Computed values

At the DD-r2SCAN level, P on O's site in beta-Ga2O3 in C2/m (on the O site with 4 Ga neighbours at a mean 2.01 Å, net spin 1 μB at charge +4 and 0 μB at charge +3) (remark: it has rearranged away from the named sites; one charge is never the lowest (negative U); the same atoms are lower as another defect; an unsure charge correction) shows a transition level above valence band (+4/+3) of 2.31 eV and a transition level below conduction band (+4/+3) of 3.23 eV.
At the transition-state theory on RPBE level, a single Ta adatom at a triangular-microfacet step edge (B step) on the (0001) face of Co (remark: the same calculation in r2SCAN+rVV10 missed its lab check on barriers; the prefactor is assumed, and may be tenfold off) shows a rate per path of descending the step by exchange (25 °C) of 2.9e+08 s⁻¹, a rate per path of descending the step by exchange (100 °C) of 1.7e+09 s⁻¹, a rate per path of descending the step by exchange (250 °C) of 1.3e+10 s⁻¹ and a rate per path of descending the step by exchange (400 °C) of 4e+10 s⁻¹.